DFT results

With DD-r2SCAN, we obtain for the V$_\text{Ge}$–H$_\text{i}$ center in Ge (germanium) (net spin 0 μB at charge -1 and 1 μB at charge -2) (remark: the spin is unsure; depends on the cell's size) a generalized coordinate change ΔQ, charge states -1/-2 of 1.38 amu^½ Å and a largest single-atom relaxation between charge states -1 and -2 of 0.06 Å.

Calculations on a N$_\text{i}$ center in GaN (gallium(III) nitride) (net spin 2 μB at charge +1 and 1 μB at charge 0) with HSE06 yield a generalized coordinate change ΔQ, charge states +1/0 of 2.53 amu^½ Å and a largest single-atom relaxation between charge states +1 and 0 of 0.32 Å.

With HSE06, we obtain for V_O near the interface of m-HfO$_2$ (001) over amorphous SiO$_2$ (6.2 Å into the amorphous SiO2 from interface 1, at a site bonded to 2 Si) (remark: one site in one model; one charge is only metastable; includes a wider rearrangement of the stack; not converged with the cell's size; this method missed its lab check; includes rebonding) an offset ΔQ of the potential energy minima in the configuration coordinate diagram, +2/+1 of 17.9 amu^½ Å.

With DD-r2SCAN, we obtain for the Sb$_\text{Si}$–N$_\text{i}$ center in Si (silicon) (net spin 0 μB at charge +2 and 1 μB at charge +1) a generalized coordinate change ΔQ, charge states +2/+1 of 1.76 amu^½ Å and a largest single-atom relaxation between charge states +2 and +1 of 0.30 Å.

Calculations on a-Al$_2$O$_3$/a-InGaZnO$_4$ interface with a nearby oxygen vacancy (1.2 Å into the amorphous Al2O3 from interface 1, at a site bonded to 2 Al + 1 Ga) with HSE06 (remark: one site in one model; one charge is only metastable; includes a wider rearrangement of the stack; not converged with the cell's size; a lower structure may be missing; this method missed its lab check; includes rebonding) yield an offset ΔQ of the potential energy minima in the configuration coordinate diagram, +2/0 of 31.2 amu^½ Å.

With r2SCAN, we obtain for a C$_\text{i}$ center in m-hafnia (net spin 0 μB at charge +2 and 1 μB at charge +1) a generalized coordinate change ΔQ, charge states +2/+1 of 2.63 amu^½ Å and a largest single-atom relaxation between charge states +2 and +1 of 0.17 Å.

Calculations on near-interfacial O_i defect in an a-HfO$_2$/a-InGaZn$_4$O$_7$ stack (1.9 Å into the amorphous HfO2 from interface 1, bonded to 2 Hf + 1 O at charge +2, bonded to 4 Hf at charge -2) with HSE06 (remark: one site in one model; the glass itself may hold the carrier; not converged with the cell's size; this method missed its lab check; includes rebonding) yield an offset ΔQ of the potential energy minima in the configuration coordinate diagram, +2/+1 of 23.1 amu^½ Å.

Calculations on the C$_\text{Si}$–V$_\text{Si}$ center in zinc-blende SiGe (an ordered alloy, net spin 0 μB at charge 0 and 1 μB at charge -1) with HSE06 (remark: the same atoms are lower as another defect; the spin is unsure) yield a generalized coordinate change ΔQ, charge states 0/-1 of 4.83 amu^½ Å and a largest single-atom relaxation between charge states 0 and -1 of 0.23 Å.

With HISS, we obtain for Re on Si's site in alpha-quartz SiO2 in P3221 (net spin 1 μB at charge 0 and 2 μB at charge -1, in a metastable form at charge -1) a generalized coordinate change ΔQ, charge states 0/-1 of 3.14 amu^½ Å and a largest single-atom relaxation between charge states 0 and -1 of 0.34 Å.

Calculations on a Mn$_\text{La}$ center in hexagonal lanthana (net spin 1 μB at charge +3 and 2 μB at charge +2) with HSE06 (remark: the spin is unsure; may be a broken-symmetry spin state) yield a generalized coordinate change ΔQ, charge states +3/+2 of 3.59 amu^½ Å and a largest single-atom relaxation between charge states +3 and +2 of 0.25 Å.

With HISS, we obtain for a N$_\text{O}$ center in InGaZnO$_4$ (IGZO) in P2/m, no. 10 (with its cations ordered, on the O site with 2 Ga + 2 Zn neighbours at a mean 2.03 Å, net spin 2 μB at charge +1 and 1 μB at charge 0, in a metastable form at charge +1) (remark: one charge is never the lowest (negative U)) a generalized coordinate change ΔQ, charge states +1/0 of 3.14 amu^½ Å and a largest single-atom relaxation between charge states +1 and 0 of 0.21 Å.

With HSE06, we obtain for a C$_\text{i}$ center in AlN (aluminum nitride) (net spin 0 μB at charge +4 and 1 μB at charge +3) (remark: one charge is never the lowest (negative U); the same atoms are lower as another defect; an unsure charge correction) a generalized coordinate change ΔQ, charge states +4/+3 of 1.55 amu^½ Å and a largest single-atom relaxation between charge states +4 and +3 of 0.21 Å.

Calculations on a Rh$_\text{Zr}$ center in monoclinic zirconium dioxide in P2$_1$/c, no. 14 (net spin 0 μB at charge -1 and 1 μB at charge -2) with HISS (remark: one charge is never the lowest (negative U)) yield a generalized coordinate change ΔQ, charge states -1/-2 of 2.41 amu^½ Å and a largest single-atom relaxation between charge states -1 and -2 of 0.29 Å.

Calculations on Be on Si's site in 4H-SiC in P63mc (on the hexagonal site of Si, net spin 2 μB at charge 0 and 1 μB at charge -1) with HSE06 (remark: the spin is unsure) yield a generalized coordinate change ΔQ, charge states 0/-1 of 0.95 amu^½ Å and a largest single-atom relaxation between charge states 0 and -1 of 0.21 Å.

With HSE06, we obtain for a-HfO$_2$/a-InGaZnO$_4$ interface with a nearby oxygen vacancy (6.5 Å into the amorphous InGaZnO4 from interface 2, at a site bonded to 1 Ga + 1 In + 1 Zn) (remark: one site in one model; the glass itself may hold the carrier; a nearby site is lower; a lower state of another sort isn't counted; a lower structure may be missing; this method missed its lab check; includes rebonding) an offset ΔQ of the potential energy minima in the configuration coordinate diagram, +2/0 of 16.3 amu^½ Å.

Calculations on near-interfacial O_i defect in an a-HfO$_2$/a-In$_3$GaZn$_2$O$_8$ stack (5.8 Å into the amorphous In3GaZn2O8 from interface 2, bonded to 1 O at charge +2, bonded to 1 Ga + 2 In + 1 Zn at charge -2) with HSE06 (remark: one site in one model; includes a wider rearrangement of the stack; the defect moves or rebonds away from this site; not converged with the cell's size; this method missed its lab check; includes rebonding) yield an offset ΔQ of the potential energy minima in the configuration coordinate diagram, +2/0 of 25.5 amu^½ Å.

Calculations on an Os$_\text{Si}$ center in beta-silicon nitride (net spin 2 μB at charge -4 and 1 μB at charge -5, in a metastable form at charge -5) with HISS (remark: one charge is never the lowest (negative U); the spin is unsure; an unsure charge correction) yield a generalized coordinate change ΔQ, charge states -4/-5 of 1.84 amu^½ Å and a largest single-atom relaxation between charge states -4 and -5 of 0.26 Å.

With HSE06, we obtain for interstitial Ru in α-Al2O3 in R-3c (net spin 1 μB at charge +3 and 0 μB at charge +2, in a metastable form at charge +2) a generalized coordinate change ΔQ, charge states +3/+2 of 0.99 amu^½ Å and a largest single-atom relaxation between charge states +3 and +2 of 0.07 Å.

With HSE06, we obtain for V_N near the interface of coherently strained Al$_{0.25}$Ga$_{0.75}$N on GaN(0001) (1.6 Å into the Al0.25Ga0.75N from interface 2, the N face, (000-1), of GaN against Al0.25Ga0.75N, at a site bonded to 1 Al + 3 Ga) (remark: one site in one model; this method missed its lab check) an offset ΔQ of the potential energy minima in the configuration coordinate diagram, +3/+1 of 7.6 amu^½ Å.

Calculations on a Ga$_\text{Hf}$ center in HfZrO$_4$ (HZO) in Pc, no. 7 (net spin 2 μB at charge +1 and 1 μB at charge 0, in a metastable form at charge +1) with HISS (remark: the same atoms are lower as another defect) yield a generalized coordinate change ΔQ, charge states +1/0 of 3.42 amu^½ Å and a largest single-atom relaxation between charge states +1 and 0 of 0.17 Å.

With HSE06, we obtain for an O vacancy near the interface of Si2N2O on Si(001) (1.8 Å into the amorphous Si2N2O from interface 2, at a site bonded to 2 Si) (remark: one site in one model; a lower state of another sort isn't counted; this method missed its lab check) an offset ΔQ of the potential energy minima in the configuration coordinate diagram, +2/+1 of 3.2 amu^½ Å.

With HSE06, we obtain for a-Al$_2$O$_3$/a-InGa$_3$Zn$_2$O$_8$ interface with a nearby oxygen vacancy (1.9 Å into the amorphous Al2O3 from interface 2, at a site bonded to 2 Al) (remark: one site in one model; one charge is only metastable; not converged with the cell's size; a lower structure may be missing; this method missed its lab check; includes rebonding) an offset ΔQ of the potential energy minima in the configuration coordinate diagram, +2/0 of 21.6 amu^½ Å.

With HSE06, we obtain for a Si vacancy near the interface of SiO2 on Si(001) (model 3) (0.6 Å into the Si from interface 2, at a site bonded to 2 O + 2 Si) (remark: one site in one model; one charge is only metastable; includes a wider rearrangement of the stack; not converged with the cell's size; this method missed its lab check; includes rebonding) an offset ΔQ of the potential energy minima in the configuration coordinate diagram, 0/-1 of 8.3 amu^½ Å.